Simulation summary

reaction Ru(cyclo[C(CH(CH3)2)CHCHC(CH2)CHCH])* → Ru* + cyclo[C(CH(CH3)2)CHCHC(CH2)CHCH]* on Ru(0001)
functional: optB88-vdW//rev-vdW-DF2
remark: this method puts whole depositions too far uphill
reaction energy E_rxn, non-interacting separate adsorbates: -0.39 eV

Si2H6* + Br* → SiH3SiH2* + HBr* over Mo(110) at an Br precoverage of 5.3 per nm², surface cell area 1.12 nm²
functional: r2SCAN+rVV10//rev-vdW-DF2
remark: not checked against measurements; an adsorbed state may be short-lived; only a state on top of the layer, and a chemisorbed one may have been missed; it may split as it lands; the layer rearranges into a higher form than its reference, and a lower one may exist
reaction energy E_rxn, non-interacting separate adsorbates: -0.12 eV

AlH3F(ads) → AlH3(ads) + F(ads) on the W(110) surface
functional: RPBE//rev-vdW-DF2
remark: this method puts whole depositions too far uphill
reaction energy E_rxn, non-interacting separate adsorbates: 1.09 eV

CH3C(CH2)NH2(ads) → CH3C(CH)NH2(ads) + H(ads) on the Rh(111) surface
functional: RPBE//rev-vdW-DF2
remark: not checked against measurements
reaction energy E_rxn, non-interacting separate adsorbates: -0.13 eV

amorphous SiO2 after drying, with exposed, strained Si and a free OH coverage of 1.4 per nm², reaction O-H* + PCl3 → O-PCl2* + HCl, 1.45 nm² supercell
functional: r2SCAN+rVV10
remark: not checked against measurements; one patch of a glass that a learned potential made; the slab has a lower form
reaction energy to the adsorbed products, relative to the separated reactants: -0.63 eV
E(separated products) − E(separated reactants): -0.42 eV
E_des of the gaseous product: 0.21 eV

otherwise uncovered silicon (001) surface with 2×1 periodicity, reaction BH2* → BH* + H* (decomposition of an adsorbed fragment; the group's H moves to a surface Si atom that is three or more bonds from its site, and its B atom bonds to a surface Si atom that is two bonds from its site) at neighbouring atoms of two dimers in one row (Si-BH2 and Si-H), 2.36 nm² surface cell
functional: r2SCAN+rVV10
remark: not checked against measurements; a state with two lone dangling bonds may have a lower, spin-polarized form; the reference surface isn't in its lowest form; the surface rearranged as it relaxed
reaction energy, E(products) − E(reactants): -0.75 eV

NiSi(111) surface step SiCH2CHCH2(a) → CH2CHCH2(a) + Si(a) (Ni/Si-terminated face)
functional: rev-vdW-DF2
remark: not checked against measurements; a pose that displaces a surface atom is lower
reaction energy E_rxn, non-interacting separate adsorbates: -0.86 eV

reaction Mo((CH3)3CN)2* → Mo((CH3)3CN)* + (CH3)3CN* on Si-terminated tetragonal MoSi2(112)
functional: r2SCAN+rVV10//rev-vdW-DF2
remark: this method puts whole depositions too far uphill
reaction energy E_rxn, non-interacting separate adsorbates: -0.09 eV

the reaction SiH3CH3* → CH3* + SiH3* on Si-terminated C54-TiSi2(111)
functional: optB88-vdW//rev-vdW-DF2
remark: not checked against measurements
reaction energy E_rxn, non-interacting separate adsorbates: 0.14 eV

reaction MoCp2* → Mo(cyclo[CCHCHCHCH])(Cp)* + H* on Mo/N-terminated β-Mo2N(001)
functional: r2SCAN+rVV10//rev-vdW-DF2
remark: this method puts whole depositions too far uphill
reaction energy E_rxn, non-interacting separate adsorbates: -0.57 eV

reaction TaH2Cp2* → TaHCp2* + H* on Si-terminated TaSi2(10-12)
functional: optB88-vdW//rev-vdW-DF2
remark: this method puts whole depositions too far uphill
reaction energy E_rxn, non-interacting separate adsorbates: 0.07 eV

NH2/NH3-terminated AlN(0001), with NH2 on 3/4 and NH3 on 1/4 of the topmost Al atoms, reaction NH2* + butanal → N=C4H8* + H2O, 1.00 nm² supercell
functional: ωB97M-V//r2SCAN+rVV10
remark: not checked against measurements; other bonds change too; the polar slab has an unscreened field
reaction energy to the adsorbed products, relative to the separated reactants: -0.13 eV
E(separated products) − E(separated reactants): 0.13 eV
E_des of the gaseous product: 0.26 eV